DFT results

F replacing O in monoclinic PdSeO4 [C2/c] (Wyckoff position 8f (0.18, 0.08, 0.78)) was studied in DD-RSH-CAM (remark: further charges may be stable), where its trap level Et − Ev (0/−) equals 2.47 eV and its trap depth Ec − Et (0/−) equals 3.11 eV.
Within r²SCAN with HSE06 band edges, Mg replacing Sc in monoclinic Sc5YN6 [C2/m] (4g (0, 0.33, 0)) is found to have a trap level Et − Ev (0/−) of 0.00 eV and a trap depth Ec − Et (0/−) of 0.95 eV.
Interstitial O in Ca2V2O7 [C2/m] was studied in HSE06 hybrid DFT, where its trap level Et − Ev (2+/+) equals 1.76 eV, its trap depth Ec − Et (2+/+) equals 3.02 eV, its trap level Et − Ev (+/0) equals 1.76 eV, its trap depth Ec − Et (+/0) equals 3.02 eV, its trap level Et − Ev (0/2−) equals 3.08 eV and its trap depth Ec − Et (0/2−) equals 1.69 eV.
Within r²SCAN with HSE06 band edges, C on As's site in Zn2Si2AsP3 [C2] is found to have a trap level Et − Ev (0/−) of 0.04 eV and a trap depth Ec − Et (0/−) of 1.86 eV.
Within HSE06 hybrid DFT, F replacing Te in 3R-MoTe2 [R3m] (Wyck. 3a, frac. coords. 0 0 0.25) is found to have a trap level Et − Ev (+/0) of 0.61 eV and a trap depth Ec − Et (+/0) of 0.64 eV.
Within r²SCAN+rVV10 with HSE06 band edges, Mg replacing Sc in monoclinic ScYRb2Te4 [P2/m] is found to have a trap level Et − Ev (0/−) of 0.04 eV and a trap depth Ec − Et (0/−) of 1.72 eV.
Within HSE06 hybrid DFT, N replacing O in Al2MgO4 spinel [Fd-3m] is found to have a trap level Et − Ev (0/−) of 2.74 eV and a trap depth Ec − Et (0/−) of 4.44 eV.
Within HSE06 hybrid DFT, As on Mo's site in 2H-MoS2 [P63/mmc] is found to have a trap level Et − Ev (0/−) of 0.35 eV and a trap depth Ec − Et (0/−) of 1.11 eV.
Within r²SCAN with HSE06 band edges, Li replacing Sr in double perovskite TaNdSr2O6 (remark: 4f levels left out) is found to have a trap level Et − Ev (0/−) of 1.05 eV and a trap depth Ec − Et (0/−) of 4.22 eV.
Within HSE06 hybrid DFT, F replacing S in tetragonal MgAg2GeS4 [I-4] is found to have a trap level Et − Ev (+/−) of 1.67 eV and a trap depth Ec − Et (+/−) of 0.76 eV.
Cu replacing Zn neighboring S replacing O in wurtzite ZnO [P6_3mc] was studied in r2SCAN meta-GGA (remark: Cu_Zn–S_O(+4) may not be converged; Cu_Zn–S_O can rearrange into a lower defect), where its trap level Et − Ev (4+/2+) equals -0.72 eV.
Within HSE06 hybrid DFT, a Re-site vacancy in monoclinic ReBa2LiN4 [P2_1/m] is found to have a trap level Et − Ev (3+/2+) of 1.06 eV, a trap depth Ec − Et (3+/2+) of 1.76 eV, a trap level Et − Ev (2+/+) of 1.39 eV and a trap depth Ec − Et (2+/+) of 1.43 eV.